Calculated properties

compound & symmetry & case & functional & remark & result \\
\hline
α-cristobalite SiO₂(101) with 4.9 F atoms per nm² & - & ligand transfer F* + BI3 → I* + BFI2, which hands I to a top Si atom (originally bonded to 3 O and 1 F), 1.63 nm² cell & transition-state theory on HSE06-D3(BJ)//r2SCAN+rVV10 & r2SCAN+rVV10 missed its lab check on barriers & log10 of the rate of crossing the barrier in s⁻¹ (from the gas at 1 Torr, per free site, 150 °C) -11.4; log10 of the rate of crossing the barrier in s⁻¹ (from the gas at 1 Torr, per free site, 250 °C) -9.2; log10 of the rate of crossing the barrier in s⁻¹ (from the gas at 1 Torr, per free site, 350 °C) -7.7; log10 of the rate constant of crossing the barrier in s⁻¹ (from the adsorbed state, 150 °C) -4.9; log10 of the rate constant of crossing the barrier in s⁻¹ (from the adsorbed state, 250 °C) -1.6; log10 of the rate constant of crossing the barrier in s⁻¹ (from the adsorbed state, 350 °C) 0.6 \\
hydroxylated (111) surface of bixbyite-type In₂O₃, bearing 3.4 bridging OH groups per square nanometre & - & reaction O-H* + WF6 → O-WF5* + HF (first ligand exchange), 1.78 nm² cell & r2SCAN+rVV10 & not checked against measurements & reaction energy (from the separated reactants to the separated products, at the best site found) -1.43 eV \\
Co(CH₂CHCH₂)(CO)₃ on the Co/Si-terminated (100) surface of CoSi at an initial Cl coverage of 6.4 atoms nm⁻² & - & 1.56 nm² cell & r2SCAN+rVV10//rev-vdW-DF2 & the same calculation in rev-vdW-DF2 missed its lab check on clean surfaces; the surface itself rearranges; the energy of spin polarization is rev-vdW-DF2's; the layer rearranges into a higher form than its reference, and a lower one may exist; the slab's lower magnetic state isn't used & adsorption energy (negative if bound) -0.88 eV \\
nickel silicide (NiSi₂) & Fm3̄m & Ir_Si defect & r²SCAN & - & Bader charge of Ir -1.07 e; magnetic moment of Ir 0 μB; relaxation volume -2.8 Å³; shortest Ir-Si distance 2.52 Å; shortest Ir-Ni distance 2.59 Å \\